Calculated properties

| crystal | system | theory | remark | result |
|---|---|---|---|---|
| α-cristobalite SiO$_{2}$(101) surface with 4.9 single silanols/nm² | etch step (*CH2)SiF2(CH3) + HF(g) → *CH3 + SiF3(CH3)(g) (HF breaking the last Si-C back bond), A$_{cell}$ = 1.63 nm² | transition-state theory on rev-vdW-DF2//r2SCAN+rVV10 | r2SCAN+rVV10 missed its lab check on barriers | log10 of the reaction rate per free site in s⁻¹ from the gas phase at 1 Torr and 25 °C -17.3; log10 of the reaction rate per free site in s⁻¹ from the gas phase at 1 Torr and 250 °C -8.7; log10 of the reaction rate per free site in s⁻¹ from the gas phase at 1 Torr and 600 °C -4.1; decadic logarithm of the barrier-crossing rate constant in s⁻¹ from the adsorbed state at 25 °C -16.2; decadic logarithm of the barrier-crossing rate constant in s⁻¹ from the adsorbed state at 250 °C -3.9; decadic logarithm of the barrier-crossing rate constant in s⁻¹ from the adsorbed state at 600 °C 2.7 |
| Si(100)-(2×1), with one Cl on each dimer atom | etch step (*Ge)SiCl3 + HCl(g) → *GeH + SiCl4(g) (HCl breaking the last Si-Ge back bond; once the site has reacted with 2 Cl2; Ge in place of two of the site's Si neighbours), 1.18 nm² cell | transition-state theory on rev-vdW-DF2//r2SCAN+rVV10 | r2SCAN+rVV10 missed its lab check on barriers; a higher saddle may lie on the way; a lower path may exist; includes the strain of a crowded layer; other bonds change too | log10 of the reaction rate per free site (s⁻¹) from the gas at 1 Torr and 25 °C -4.7; log10 of the reaction rate per free site (s⁻¹) from the gas at 1 Torr and 250 °C -1.3; log10 of the reaction rate per free site (s⁻¹) from the gas at 1 Torr and 600 °C 0.6 |
| β-Si3N4(0001) with 6.0 NH2 and 6.0 NH per nm² | etch step (*N)2(*NH)Si(OH) + HF(g) → (*N)(*NH)SiF(OH) + *NH (HF breaking the Si-N back bond (to *N)), 1.50 nm² cell | transition-state theory on HSE06-D3(BJ)//r2SCAN+rVV10 | r2SCAN+rVV10 missed its lab check on barriers; a higher saddle may lie on the way | log10 of the reaction rate per free site in s⁻¹ from the gas phase at 1 Torr and 250 °C -11.6; log10 of the reaction rate per free site in s⁻¹ from the gas phase at 1 Torr and 600 °C -6.0; decadic logarithm of the barrier-crossing rate constant in s⁻¹ from the adsorbed state at 25 °C -23.0; decadic logarithm of the barrier-crossing rate constant in s⁻¹ from the adsorbed state at 250 °C -7.8; decadic logarithm of the barrier-crossing rate constant in s⁻¹ from the adsorbed state at 600 °C 0.3 |
| otherwise H-covered Ge(110) | reaction GeH4(g) → GeH3* + H* (dissociative adsorption) at two bonded surface atoms (bare Ge and bare Ge), 1.36 nm² cell | transition-state theory on r2SCAN+rVV10 | this method missed its lab check on barriers | log10 of the reaction rate per free site in s⁻¹ from the gas at 1 Torr and 300 °C -1.5; log10 of the reaction rate per free site in s⁻¹ from the gas at 1 Torr and 400 °C -0.8; log10 of the reaction rate per free site in s⁻¹ from the gas at 1 Torr and 500 °C -0.3; log k (base 10, s⁻¹) referenced to the adsorbed state, T = 300 °C 5.4; log k (base 10, s⁻¹) referenced to the adsorbed state, T = 400 °C 6.3; log k (base 10, s⁻¹) referenced to the adsorbed state, T = 500 °C 7.1 |
| Cl/Si(001)-(2×1) | reaction PH3(g) + Cl* → PH2* + HCl(g) (exchange with a surface group; the two bonds swap partners) at a surface Ge atom next to Ge, in-plane supercell area 2.36 nm² | transition-state theory on r2SCAN+rVV10 | not checked against measurements | log10 of the reaction rate per free site in s⁻¹ from the gas at 1 Torr and 400 °C -1.8; log10 of the reaction rate per free site in s⁻¹ from the gas at 1 Torr and 600 °C -0.8; log10 of the reaction rate per free site in s⁻¹ from the gas at 1 Torr and 800 °C -0.1; log10 of the reaction rate per free site in s⁻¹ from the gas at 1 Torr and 1000 °C 0.4 |